First-principles data

r2SCAN predicts that La₅SSn₃ (P6₃/mcm) has a resistivity–mean free path product along the worst axis of 73.5 ×10⁻¹⁶ Ω m² and a current spin polarization of 66 %.
r2SCAN predicts that Cu2Ge (I4/mmm) has a resistivity–mean free path product along the worst axis of 10.8 ×10⁻¹⁶ Ω m².
r2SCAN gives BIrNY (P4/nmm) a resistivity–mean free path product along the worst axis of 39.0 ×10⁻¹⁶ Ω m².
r2SCAN predicts that Al₄Co₅V (P4/mmm) has a resistivity–mean free path product along the worst axis of 33.8 ×10⁻¹⁶ Ω m².